Calculated properties

CaSc2ZrO6 (space group R3), +3.6% shear strain between [11-20] and [0001]
functional: PBEsol
elastic strain energy: 3.551 meV atom⁻¹
shear component of the stress tensor: 2.561 GPa

half-Heusler ZrPtSn, +3% uniaxial strain along [001], other dimensions held
functional: BEEF-vdW
elastic strain energy: 11.21 meV atom⁻¹
uniaxial stress (tension positive): 5.241 GPa